First-principles data

Stillinger-Weber (force field) run on trigonal Zn₃SeTe₂ (space group P3m1, trigonal), -1% biaxial strain parallel to (0001) finished: elastic strain energy = 2.270 meV per atom, half-trace of the in-plane stress tensor (compression negative) = -1.440 GPa
DFT (PBEsol) run on ScTlMo2O8 (space group P-3m1), +2.4% uniaxial strain along [0001] finished: elastic strain energy = 0.628 meV per atom, tension-positive uniaxial stress = 0.697 GPa
RPBE run on Mg3ZnO4 (space group Pm-3m), -1.2% uniaxial strain along [111] finished: elastic strain energy = 1.380 meV per atom, tension-positive uniaxial stress = -3.708 GPa
PET-OMAD-S (machine-learned potential) run on tetragonal VZrSi (space group P4/nmm, tetragonal), +3% shear, axes [001] and [100] finished: elastic strain energy = 3.967 meV per atom, shear stress component = 2.697 GPa